Computed values

## cubic In2O3, F_i–Ga_In complex, charge 0, spin 1/2, on the In site with 6 O at a mean 2.18 Å, about C1 symmetry, nucleus: In with 6 O at 2.13 to 2.24 Å, 4.47 Å from the atom with the most spin
hybrid DFT (HSE06) results
¹¹⁵In nuclear quadrupole coupling constant: 138 MHz
asymmetry parameter of the electric-field-gradient (EFG) tensor: 0.73
spin density integrated over the atom's Voronoi cell: 0.001 electrons
s-orbital spin population in the atom's PAW sphere: -0.001 electrons
local p-channel spin population (PAW-sphere projection): 0.001 electrons
d-orbital spin population in the atom's PAW sphere: 0.002 electrons